gaseous Se(SiMe3)Cl⁺, doublet, cation of: chloro(trimethylsilyl)selenium / ωB97X-D3(BJ) / distance between Se and Si 2.444 angstrom / distance between Se and Cl 2.080 angstrom / angle subtended at Se by Cl and Si 98 °